First-principles data

With ωB97X-D3(BJ), we obtain for gaseous Mg(NHMe)(NEtMe) (name: (ethylmethylamido)(methylamido)magnesium) a Hirshfeld charge on the Mg atom of 0.65 e, a Hirshfeld charge on the methylamido ligand of -0.36 e and a Hirshfeld charge on the ethylmethylamido ligand of -0.29 e.